Within hybrid DFT (HSE06), silicon on the gallium site neighboring nitrogen on the arsenic site (SiGa–NAs) in GaAs (gallium(III) arsenide) (charge 0, spin 1/2, about Cs symmetry, nucleus: Ga with 4 As at 2.45 to 2.48 Å, 6.7 Å from the atom with the most spin, mean of 2 alike) (remark: this charge is never the stable one; probably depends on the cell's size; rough, as it's sensitive to the k-mesh; the isotropic part lacks core polarization) is found to have a smallest-magnitude principal value of the ⁶⁹Ga hyperfine tensor of 102 MHz, a ⁶⁹Ga A-tensor eigenvalue of intermediate magnitude of 103 MHz and a largest-magnitude principal value of the ⁶⁹Ga hyperfine tensor of 107 MHz.